{"compound": "reaction TaH3Cp2(g) + Si2H6(g) → TaSi2(s) + 2 CpH(g) + 7/2 H2(g)", "method": "ωB97M(2) with measured sublimation enthalpies and rev-vdW-DF2's formation energy of the solid", "remark": "the same calculation in ωB97M-V missed its lab check", "heat of reaction at 298 K (ΔH) [eV]": -0.24}
{"compound": "reaction 2 Ni(Me-amd)2(g) + 11/2 [AlH(CH3)2]2(g) → Ni2Al3(s) + 2 Al(Me-amd)(CH3)2(g) + 6 Al(CH3)3(g) + 2 CH3NC(CH3)NCH2(g) + 13/2 H2(g)", "system": "Me-amd: N,N'-dimethylacetamidinate", "method": "ωB97M(2) with measured sublimation enthalpies and rev-vdW-DF2's formation energy of the solid", "remark": "the same calculation in ωB97M-V missed its lab check", "heat of reaction at 298 K (ΔH) [eV]": -0.68}
{"compound": "the reaction 9 Cu(P(CH3)3)(acac)(g) + 9 [Al(CH3)2Cl]2(g) → Cu9Al4(s) + 9 Al(acac)Cl2(g) + 5 Al(CH3)3(g) + 9 P(CH3)3(g) + 21 CH3(g)", "system": "acac: acetylacetonate", "method": "ωB97M(2) with measured sublimation enthalpies and rev-vdW-DF2's formation energy of the solid", "remark": "the same calculation in ωB97M-V missed its lab check", "heat of reaction at 298 K (ΔH) [eV]": 28.89}
{"compound": "the reaction Ni(Me-amd)2(g) + 2 SiH2I2(g) → NiSi(s) + 2 CH3NC(CH3)NCH2(g) + SiI4(g) + 3 H2(g)", "system": "Me-amd: N,N'-dimethylacetamidinate", "method": "CCSD(T) with measured sublimation enthalpies and rev-vdW-DF2's formation energy of the solid", "heat of reaction at 298 K (ΔH) [eV]": 0.58}